Computed values

r²SCAN gives MgZrInGa (Pmmm) a formation energy per atom of -0.40 eV per atom.
r²SCAN gives LaNa₂O₄Y (P2/m) a formation energy per atom of -2.92 eV per atom.
r²SCAN gives CeCuSn (P63/mmc) a density of states at the Fermi energy of 0.15 per eV per atom.
r²SCAN gives Ba2Ni5Sn4 (C2/m) an avg. Bader charge (Ba) of 1.24 e, an avg. Bader charge (Ni) of -0.36 e and an avg. Bader charge (Sn) of -0.17 e.